a collision-limit estimate on CCSD(T)//PBE0-D3(BJ) predicts that the gas-phase reaction GeMe3Cl → GeMe3 + Cl (remark: not checked against measurements) has a log10 of an upper bound on the high-pressure rate constant in s⁻¹ (200 °C) of -30.8, a log10 of an upper bound on the high-pressure rate constant in s⁻¹ (300 °C) of -22.5 and a log10 of an upper bound on the high-pressure rate constant in s⁻¹ (400 °C) of -16.6. a collision-limit estimate on PBE0-D3(BJ) predicts that the gas-phase reaction B(iBu)Cl2 → BCl2 + iBu (remark: not checked against measurements) has a log10 of an upper bound on the high-pressure rate constant in s⁻¹ (200 °C) of -26.5, a log10 of an upper bound on the high-pressure rate constant in s⁻¹ (300 °C) of -18.4 and a log10 of an upper bound on the high-pressure rate constant in s⁻¹ (400 °C) of -12.7.